Simulation summary

With r²SCAN, we obtain for the sodium lithium chloride NaLi₅Cl₆ (space group C2/m) an effective mass m_n* for electrons 4° away from the c axis of 0.48 m0 and an electron effective mass perpendicular to that direction of 0.47 m0.
With r²SCAN, we obtain for Gd5Y11O24 (space group P1) an electron effective mass along an axis tilted 13 degrees from [1−1−1] of 0.64 m0, an electron effective mass along a direction 17° from the reciprocal axis c* of 0.65 m0 and an electron effective mass along an axis tilted 9 degrees from [110] of 0.66 m0.
With r2SCAN+rVV10, we obtain for the barium neodymium protactinium arsenide Ba₂NdPaAs₄ (space group P2/m) an electron effective mass along an axis tilted 6 degrees from [10−1] of 0.91 m0 and an electron effective mass perpendicular to that direction of 0.28 m0.
With r²SCAN, we obtain for the lithium protactinium plutonium sulfide Li₃PaPu₃S₈ (space group R-3m) an in-plane (ab) electron effective mass of 10 m0.